Computed values

CuUI$_6$ (C2, #5); r2SCAN+U+rVV10; occupied I 5p band center relative to the valence band maximum: -1.87 eV
Cs$_3$In$_2$Br$_9$ (P6$_3$/mmc, #194); r2SCAN+rVV10; occupied Br 4p band center relative to the valence band maximum: -1.21 eV
TlAgMn2Br6 (C2/c); r2SCAN+U+rVV10; occupied Mn 3d band center relative to the valence band maximum: -3.54 eV; number of 4p electrons per bromine atom in filled states: 5.5; occupied Br 4p band center relative to the valence band maximum: -2.25 eV
CaAgSbTe$_3$ (P2$_1$/m, #11); r2SCAN+rVV10; occupied Te 5s band center relative to the valence band maximum: -11.03 eV; number of 5p electrons per tellurium atom in filled states: 4.7; occupied Te 5p band center relative to the valence band maximum: -2.47 eV